formula & case & theory & remark & result \\
\hline
hydrolysis in aqueous acid (H$_3$O⁺) of the silicon–nitrogen bond of SiH$_3$-NHSiH$_3$ (a cluster representing hydrogen-rich nitride or polysilazane) & 1 M etchant, 3 more waters treated explicitly, associative channel & ωB97M-V/C-PCM//B3LYP-D4 & this method missed its lab check; the change with temperature is unreliable; rough, as its top isn't a saddle; ωB97M-V's Si-N barriers are far below those from measured etch rates & log₁₀(k$_{TST}$/s⁻¹) per bond (80 °C, [etchant] = 1 M) 6.8; log₁₀(k$_{TST}$/s⁻¹) per bond (160 °C, [etchant] = 1 M) 6.4 \\
HF-induced Si–Si bond scission in the silicon model cluster SiH$_2$F–SiH$_3$ in the aqueous phase & 1 M etchant, 3 more waters treated explicitly, associative channel & DLPNO-CCSD(T)/CBS//B3LYP-D4 plus ωB97M-V/SMD solvation & this method missed its lab check; the change with temperature is unreliable & log₁₀(k$_{TST}$/s⁻¹) per bond (80 °C, [etchant] = 1 M) -2.4 \\